First-principles data

When an O vacancy with 2 N in place of 2 O beside it near the interface of orthorhombic Hf0.5Zr0.5O2(100) on amorphous Al2O3 (0.0 Å into the amorphous Al2O3 from interface 1) is calculated with HISS (remark: one site in one model; the glass itself may hold the carrier; the defect moves or rebonds away from this site; includes a wider rearrangement of the stack; the same calculation in HSE06 missed its lab check), the (-1/-2) charge transition level above the VBM of orthorhombic Hf0.5Zr0.5O2 is 5.88 eV.
We ran HISS on oxygen interstitial near the interface between orthorhombic Hf0.5Zr0.5O2(100) and amorphous SiO2 (4.4 Å into the amorphous SiO2 from interface 1, bonded to 2 Si at charge 0, bonded to 2 Si at charge -2) (remark: one site in one model; the defect moves or rebonds away from this site; not converged with the cell's size; its depth differs with its charge; the same calculation in HSE06 missed its lab check) and found that its (-1/-2) charge transition level above the VBM of orthorhombic Hf0.5Zr0.5O2 is 5.42 eV.